Simulation summary

orthorhombic In2GaN2As (space group Imm2); PET-MAD-S 1.6 (machine-learned potential); volume 17.5 Å³ per atom
tetragonal LuZnTlC2 (space group P-4m2); DFT-PBE; volume 18.4 Å³ per atom